RPBE//r2SCAN+rVV10 gives the removal of one surface atom as SiCl2(g) on Si(111)(2×2) + 7.8 Cl/nm², adsorbed on the bare adatom–rest-atom surface (surface area of 1.53 nm² per cell) (remark: not checked against measurements; a rebuilt layer, which a real surface needn't reach; an upper bound) an E_removal (easiest site found, any ligands from the surface) of 2.44 eV.
RPBE//r2SCAN+rVV10 gives the removal of one surface atom as PdCl2(g) on bare Pd(100) following chlorine adsorption, 3.3 × 10¹⁴ cm⁻² Cl added (surface area of 1.21 nm² per cell) (remark: not checked against measurements; an upper bound; its electronic state is in doubt; r2SCAN+rVV10's magnetism here may be an artefact) an E_removal (easiest site found, any ligands from the surface) of 3.78 eV.